Simulation summary

A germanium dopant on an aluminum site neighboring a vacant nitrogen site (Ge_Al–Va_N) in wurtzite AlN (charge -1, spin 1/2, about Cs symmetry, nucleus: Al with 3 N at 1.94 to 1.98 Å, with the most spin) was studied in DD-PBE0 on HSE06 geometries (remark: this charge is never the stable one), where its quadrupole coupling constant CQ(²⁷Al) equals 5.40 MHz and its ∫(ρ↑ − ρ↓) dV over the atom's Voronoi cell equals 0.182 electrons.